Simulation summary

| formula | case | theory | remark | projectile depth position (t = 0.8 fs) [Å] | projectile depth position (t = 5 fs) [Å] | projectile depth position (t = 9.2 fs) [Å] | projectile depth position (t = 13.4 fs) [Å] | projectile depth position (t = 17.6 fs) [Å] | projectile depth position (t = 21.9 fs) [Å] |
|---|---|---|---|---|---|---|---|---|---|
| SiO2(101) (α-cristobalite) with OCH3 at 4.9 per nm² | one impact of a neutral 50 eV Ar atom, incident along the normal, on a line that passes 2.00 Å from H 1.9 Å above the top and 1.51 Å from H 0.6 Å above the top, slab at 0 K, depths below the host's highest atom, negative above it | r²SCAN molecular dynamics | the slab is thin for this impact; one trajectory, not a mean | -4.08 | -3.43 | -2.78 | -2.13 | -1.49 | -0.85 |